Simulation summary

trigonal CaMg2Sb2 (No. 164); r2SCAN meta-GGA; crystal density: 3.88 g/cm³; formation energy ΔE_cp relative to the most competing phases: -98 meV per atom; crystal binding energy relative to isolated atoms: 3.01 eV per atom; vs measured: density 3.95 g/cm³ (Al2CaSi2 type, direct density measurement)
orthorhombic BaYCuS3 (No. 63); r2SCAN meta-GGA; crystal density: 4.61 g/cm³; formation energy ΔE_cp relative to the most competing phases: -59 meV per atom; crystal binding energy relative to isolated atoms: 5.14 eV per atom
rhombohedral Sn4GeTe4Se (No. 160); r2SCAN meta-GGA; crystal density: 6.11 g/cm³; formation energy ΔE_cp relative to the most competing phases: 31 meV per atom; crystal binding energy relative to isolated atoms: 3.09 eV per atom
cubic Hf6Os7Al16 (No. 225); r2SCAN meta-GGA; crystal density: 10.21 g/cm³; formation energy ΔE_cp relative to the most competing phases: 45 meV per atom; crystal binding energy relative to isolated atoms: 5.85 eV per atom; DOS at the Fermi level: 0.53 per eV per atom
magnesium metagermanate ilmenite; optB86b-vdW; crystal density: 4.87 g/cm³; formation energy ΔE_cp relative to the most competing phases: -9 meV per atom; vs measured: density 4.97 g/cm³ (ilmenite)
hexagonal ZrFe3Ge2 (No. 194); r2SCAN meta-GGA; crystal density: 7.66 g/cm³; formation energy ΔE_cp relative to the most competing phases: 38 meV per atom; crystal binding energy relative to isolated atoms: 4.88 eV per atom; DOS at the Fermi level: 0.58 per eV per atom
monoclinic Cu2Fe2Ge4O13 (No. 11); r²SCAN+U; crystal density: 4.88 g/cm³; formation energy ΔE_cp relative to the most competing phases: 27 meV per atom
tetragonal Ti2NbHg (No. 123); r2SCAN meta-GGA; crystal density: 8.93 g/cm³; formation energy ΔE_cp relative to the most competing phases: 13 meV per atom; crystal binding energy relative to isolated atoms: 4.16 eV per atom; DOS at the Fermi level: 1.05 per eV per atom
cubic lithium cesium chromate (CsLiCrO4) (No. 216); r2SCAN meta-GGA; crystal density: 3.18 g/cm³; formation energy ΔE_cp relative to the most competing phases: -16 meV per atom; crystal binding energy relative to isolated atoms: 4.62 eV per atom
Ba3SbBO3 (P63/mmc); r²SCAN+rVV10; crystal density: 5.04 g/cm³; formation energy ΔE_cp relative to the most competing phases: -47 meV per atom; crystal binding energy relative to isolated atoms: 5.61 eV per atom
orthorhombic manganese(II) tellurite (MnTeO3) (No. 62); r²SCAN+U; crystal density: 5.83 g/cm³; formation energy ΔE_cp relative to the most competing phases: 38 meV per atom
orthorhombic CaTi2SnO6 (No. 38); r²SCAN+rVV10; crystal density: 4.62 g/cm³; formation energy ΔE_cp relative to the most competing phases: 39 meV per atom; crystal binding energy relative to isolated atoms: 6.29 eV per atom